{"compound": "SnO₂ in non-crystalline form", "system": "reaction Sn-O + H2O → Sn-OH + H-O of one molecule with one Sn-O bond, unreacted host alone, one representative scissile bond (2.22 Å), target Sn centre bound to 7 O, leaving-group O bound to 3 Sn at 113° and 139° to the scissile bond", "method": "r2SCAN+rVV10", "remark": "a learned potential made the glass", "attacked-Sn Bader charge [e]": 2.58, "QTAIM charge of the leaving O atom [e]": -1.29}